Calculated properties

[r2SCAN ΔSCF on r2SCAN+rVV10 geometries] clean Cu(111), surface Cu atom (bonded to 9 Cu, and to Si of the adsorbate; level with the adsorbate-free surface's top heavy atom) beside reacted SiCl4 (split into Cl3Si (on Cu) and Cl (on Cu)), coverage 1.14 per nm² (remark: its lab check passed, but had no case like this; other products may be lower): core-level Cu 2p3/2 binding energy (from the Fermi level, calibrated to one measured line) = 933.28 eV, core-level Cu 2p3/2 binding-energy shift (relative to the substrate's own line) = 0.47 eV, initial-state part of the Cu 2p3/2 shift (relative to the substrate's own line) = 0.69 eV, final-state (screening) part of the Cu 2p3/2 shift (relative to the substrate's own line) = -0.22 eV